Q: What does r2SCAN meta-GGA give for the (101) surface of TaHfC [No. 62]?
A: The WF is 3.95 eV.

Q: What does r2SCAN meta-GGA give for Fe2Mg2Ge2N [No. 12] (treated as non-magnetic)?
A: The density is 5.35 g/cm³, the cohesive energy per atom is 3.69 eV atom⁻¹ and the DOS at E_F is 0.42 per eV per atom.

Task: estimate the r2SCAN meta-GGA result for Al3YSrO7 [No. 35].
Answer: average volume per atom 12.9 Å³/atom

Task: estimate the r2SCAN meta-GGA result for the (001) surface of Ba4As2Se [No. 122].
Answer: specific surface energy 0.59 J m⁻²

Task: estimate the HSE06 hybrid DFT result for Hg8Te7Se [F-43m].
Answer: calculated band-gap energy 0.00 eV

Q: What does r2SCAN+rVV10 give for SnCdAg2Se3S [No. 1]?
A: The ΔE_f is -0.40 eV atom⁻¹.

Task: estimate the the study of adsorption in HSE06+D4 (starting from r2SCAN's structures) result for the (10-12) surface of Sr2BaO3 [No. 164].
Answer: fluorine adsorption energy E_ads at the HSE06-D4 level 0.464 eV

Q: What does r2SCAN meta-GGA give for Sc5Se6 [C2/m]?
A: The shear modulus is 48 GPa and the Young's modulus E is 118 GPa.

Task: estimate the the study of adsorption in HSE06 (starting from r2SCAN's structures) result for the (0001) surface of 1T-NbS2.
Answer: DFT-HSE06 adsorption energy of atomic hydrogen 0.01 eV

Task: estimate the r2SCAN meta-GGA result for Pd7B3 [No. 186].
Answer: shear modulus 56 GPa and Young's modulus E 153 GPa

Task: estimate the HSE06's gap, shifted by Allen-Heine-Cardona theory (r2SCAN) and a learned potential's expansion (of a structure that only it relaxed) result for zircon-type CrCaO4.
Answer: band gap energy E_g at T = 300 K (phonons calculated with r2SCAN) 3.06 eV

Q: What does a search for surface states (r2SCAN) give for Ca(N3)2 [Fddd]?
A: The calculated intrusion of empty surface bands into the bulk gap is 0.00 eV, the calculated in-gap extent of occupied surface states above the bulk VBM is 0.18 eV and the calculated combined extension of occupied and unoccupied surface states into the gap is 0.18 eV.

Q: What does r2SCAN meta-GGA give for Ga3Fe2 [No. 164]?
A: The average volume per atom is 14.7 Å³/atom.

Q: What does HSE06 hybrid DFT give for ordered Hg0.25Zn0.75Te [No. 31]?
A: The calculated band-gap energy is 1.65 eV.

Task: estimate the r2SCAN meta-GGA result for MgIrO4 [P2/c].
Answer: average volume per atom 10.8 Å³/atom

Task: estimate the HSEsol result for Sn16Zn15RhSb32 [No. 81].
Answer: average volume per atom 30.7 Å³/atom

Q: What does HSE06 hybrid DFT give for Na2Zn2W2O9 [P-3c1]?
A: The calculated direct gap E_g^dir is 4.35 eV, the calculated band gap including spin-orbit coupling is 4.30 eV, the density is 6.35 g/cm³ and the energy above the convex hull of competing phases is 22 meV atom⁻¹.

Q: What does r2SCAN meta-GGA give for Ga26NbAs27 [No. 216]?
A: The ΔE_f is -0.42 eV atom⁻¹.

Task: estimate the r2SCAN meta-GGA result for the point defect V(Pd)[0] in BiPd9Ti2 [No. 123] (palladium-rich environment).
Answer: energy of formation 0.52 eV

Task: estimate the r2SCAN meta-GGA result for In3CuZr5 [No. 189].
Answer: crystal elongation from the Wulff construction 1.1, flatness of the Wulff construction 1, surface area fraction of the dominant form on the equilibrium crystal shape 38 %, weighted surface energy of the Wulff shape 1.59 J m⁻², 5 nm particle formation energy -0.067 eV atom⁻¹ and equilibrium crystal shape (ECS) sphericity Ψ 0.96

Task: estimate the r2SCAN meta-GGA result for interstitial He in NbPtSi [Pnma].
Answer: E_b of one added He atom -4.03 eV, V(host + one He atom) − V(host) 7.0 Å^3 and ΔM_tot of the cell on adding one He atom 0.00 Bohr magnetons

Q: What does r2SCAN meta-GGA give for TiAs2O7 [No. 15]?
A: The ΔE_f is -1.88 eV atom⁻¹.

Task: estimate the r2SCAN meta-GGA result for the (302) surface of PtN2 [Pa-3] (remark: perhaps lowered by a distortion).
Answer: specific surface energy 2.44 J m⁻²

Task: estimate the r2SCAN meta-GGA result for the point defect V(Sn)[0] in SnGeTe3 [No. 162] (tin-rich environment).
Answer: energy of formation 1.41 eV

Task: estimate the r2SCAN meta-GGA result for AlMo2C MAX phase [No. 194].
Answer: incompressibility 209 GPa

Task: estimate the r2SCAN meta-GGA result for ZnTi3N [No. 221].
Answer: net spin moment 0.00 μB per atom

Task: estimate the r2SCAN meta-GGA result for CrCu63 [Fm-3m].
Answer: average volume per atom 11.5 Å³/atom

Q: What does r2SCAN meta-GGA give for Cu6CdO8 [Fm-3m]?
A: The average volume per atom is 12.8 Å³/atom.

Q: What does r2SCAN+U give for Ga2Sr3O6 [No. 161]?
A: The net spin moment is 0.00 μB per atom.

Q: What does G₀W₀@r2SCAN give for Ca3Si2P4 [No. 14] (start: r²SCAN)?
A: The minimum direct G0W0 band gap (r2SCAN starting point) is 1.89 eV and the E_g,dir − E_g (G0W0 on r2SCAN) is 0.02 eV.

Q: What does RPBE give for the (20-1) surface of CuNiCe [No. 12]?
A: The E_ad of O using RPBE is -2.24 eV, the CO adsorption energy (RPBE) is -1.38 eV and the difference in adsorption energy (O minus CO) calculated with the RPBE functional is -0.86 eV.

Q: What does r2SCAN meta-GGA give for PaRb2F7 [No. 15]?
A: The ΔE_f is -3.78 eV atom⁻¹.